First-principles data

Q: What does PBEsol on r2SCAN geometries give for Ir on Zr's site in amorphous ZrB2 (mean over sites) (remark: not checked against measurements; a learned potential made the glass; some hops don't start from their lowest state; some hops differ from the host atom's; sites were chosen for an easy hop of the host's atom)?
A: The binding energy to a neighbouring Zr vacancy (positive if they attract) is 0.20 eV and the activation energy of the vacancy hop relative to Zr's own (barrier difference less binding) is -0.07 eV.